DFT results

1. atomic F adsorbed on α-cristobalite SiO2(101) with 4.9 NH2 per nm², coverage 0.61 per nm²: RPBE-D3//r2SCAN+rVV10 (remark: not checked against measurements; the surface is metastable, as it has a lower form; at best metastable, as a reacted form is lower in r2SCAN+rVV10) Ead (negative values indicate attraction to the surface) -1.58 eV, energy of adsorption from half an isolated F2 molecule -0.60 eV